First-principles data

Sr15CaCu32O32 (C2); B3LYP; formation energy from the elements: -1.62 eV/atom
SrCu16Be7Ge7SiSe32 (P-42m); HSE06 hybrid DFT; formation energy from the elements: -0.51 eV/atom
ruthenium osmium silicide (RuOsSi₂) (Fm3̄m, #225); r2SCAN meta-GGA; formation energy from the elements: -0.50 eV/atom
Rb4NaLa2TaO8 (Cmce); r2SCAN+rVV10; formation energy from the elements: -2.63 eV/atom
titanium tantalum niobium carbide (TiTaNbC₃) (Imm2, #44); r2SCAN meta-GGA; formation energy from the elements: -0.82 eV/atom
NaCo4As12 (Im-3); r2SCAN meta-GGA; formation energy from the elements: -0.29 eV/atom
NaCaSn3GeAs4 (Pm); r2SCAN+rVV10; formation energy from the elements: -0.45 eV/atom
Ca₆La₅AuGa₁₈O₆S₃₆ (P1, #1); HSE06 hybrid DFT; formation energy from the elements: -1.50 eV/atom